DFT results

Q: What does r2SCAN give for NiZnGa2 [P4_2/mnm, #136]?
A: The net spin moment is 0.00 μB per atom.

Q: What does r²SCAN+U give for Mg3WO5 [C2/m]?
A: The heat of formation is -2.56 eV/atom.